DFT results

## tetragonal BaMg2V2O8 (I41/acd, No. 142)
r2SCAN results
electron mass (in the ab plane): 13 m_e
electron mass (along c): 6.2 m_e

## monoclinic C8H20Cl3NPd (C2/m, No. 12)
r²SCAN+rVV10 results
electron mass (along c): 7.4 m_e

## monoclinic Rb2YNpTe4 (P2/m, No. 10)
r²SCAN+rVV10 results
electron mass (along b): 0.53 m_e
electron mass (along a): 0.55 m_e
electron mass (normal to the ab plane): 0.78 m_e

## triclinic Ca2FeAl2Si4BO16 (P-1, No. 2)
r²SCAN+U results
electron mass (at 2° from a): 45 m_e

## triclinic C12H17Cl2N2O3Re (P1, No. 1)
r²SCAN+rVV10 results
electron mass (at 4° from [011]): 5.7 m_e
electron mass (at 4° from the normal to the bc plane): 43 m_e

## monoclinic Ca3PuHf2N6 (C2/m, No. 12)
r2SCAN results
electron mass (at 18° from the normal to the ab plane): 0.24 m_e
electron mass (along b): 0.34 m_e
electron mass (at 18° from a): 0.58 m_e

## monoclinic CsWF6 (C2/c, No. 15)
r²SCAN+U results
electron mass (along b): 33 m_e
electron mass (along [10−1]): 42 m_e

## triclinic BaCuF6 (P-1, No. 2)
r2SCAN results
electron mass (at 14° from [110]): 3.1 m_e
electron mass (at 14° from [101]): 8.3 m_e
electron mass (at 16° from [011]): 47 m_e

## orthorhombic Er2SiO4Se (Pbcm, No. 57)
r2SCAN results
electron mass (along a): 1.4 m_e
electron mass (along c): 1.4 m_e
electron mass (along b): 1.9 m_e

## BaSr4Co2N4 (P4/ncc)
r2SCAN results
electron mass (in the ab plane): 1.8 m_e
electron mass (along c): 1.7 m_e

## orthorhombic Sr3H5Br (Cmcm, No. 63)
r2SCAN results
electron mass (along b): 0.62 m_e
electron mass (along c): 0.89 m_e
electron mass (along a): 0.93 m_e

## CsTiSe2S (P-1)
r²SCAN+rVV10 results
electron mass (at 2° from a): 0.74 m_e
electron mass (at 20° from c): 5.6 m_e
electron mass (at 4° from the normal to the ac plane): 30 m_e

## monoclinic CsLiSnO3 (P21/m, No. 11)
r2SCAN results
electron mass (along b): 0.36 m_e
electron mass (at 3° from the normal to the bc plane): 0.43 m_e
electron mass (at 3° from c): 0.54 m_e

## tetragonal SrLa2Cu2O6 (I4/mmm, No. 139)
r2SCAN results
electron mass (in the ab plane): 0.86 m_e

## monoclinic Sr2SiSe2S2 (P21/m, No. 11)
r²SCAN+rVV10 results
electron mass (at 8° from c): 0.32 m_e
electron mass (at 8° from the normal to the bc plane): 1.1 m_e
electron mass (along b): 1.7 m_e

## RbBr·H2O (Pmma)
r²SCAN+rVV10 results
electron mass (along c): 0.44 m_e
electron mass (along a): 0.45 m_e
electron mass (along b): 0.47 m_e

## monoclinic RaSrCuO3 (C2/m, No. 12)
r2SCAN results
electron mass (along b): 0.53 m_e
electron mass (at 9° from the normal to the bc plane): 13 m_e

## O3-NaCoO2
r²SCAN+U results
electron mass (in the ab plane): 1.1 m_e
electron mass (along c): 2.0 m_e

## hexagonal LiAsF6·3H2O (P63mc, No. 186)
r²SCAN+rVV10 results
electron mass (in the ab plane): 0.97 m_e
electron mass (along c): 1.1 m_e

## monoclinic KCrP2S7 (C2, No. 5)
r2SCAN results
electron mass (along b): 1.5 m_e
electron mass (at 4° from the normal to the ab plane): 16 m_e

## hexagonal LaSF (P-6m2, No. 187)
r2SCAN results
electron mass (in the ab plane): 0.51 m_e
electron mass (along c): 0.41 m_e

## triclinic SrCuH2F8 (P-1, No. 2)
r2SCAN results
electron mass (at 5° from [10−1]): 11 m_e

## rhombohedral Ti4V(PO4)6 (R-3, No. 148)
r²SCAN+U results
electron mass (in the ab plane): 28 m_e
electron mass (along c): 7.8 m_e

## monoclinic KBPO4F (Cc, No. 9)
r2SCAN results
electron mass (at 3° from the normal to the ab plane): 0.54 m_e
electron mass (at 3° from a): 0.58 m_e
electron mass (along b): 0.59 m_e